First-principles data

amorphous HfO2 with 6.7 OH per 100 Å² of surface, reaction [C4H9O3P]H* + HfCp(NMe2)3 → [C4H9O3P]Hf(C5H5)(NMe2)2* + HNMe2 (HfCp(NMe2)3 = (cyclopentadienyl)tris(dimethylamido)hafnium) at a full inhibitor layer of butylphosphonic acid (bound by BuPO3H2 + OH* → PC4H10O3* + H2O; 3.3 per nm²), less one molecule per cell,, supercell area of 1.19 nm² by HSE06-D3(BJ)//r²SCAN+rVV10 (remark: not checked against measurements; one patch of a glass that a learned potential made) -> energy change of reaction from isolated reactants to adsorbed products -1.22 eV, net reaction energy with reactants and products at infinite separation -1.23 eV